Calculated properties

Task: estimate the r2SCAN shifted to the HSE06 gap result for Na₂TlTaO₄ in #121.
Answer: refractive index at 589 nm (E ⊥ c) 1.96 and refractive index along the c axis at 589 nm 1.95

Task: estimate the DFT-r2SCAN result for Sc₃HfZn₈ in #156.
Answer: saturation magnetisation μ_0M_s 0.12 T and electron spin polarisation at εF 7 %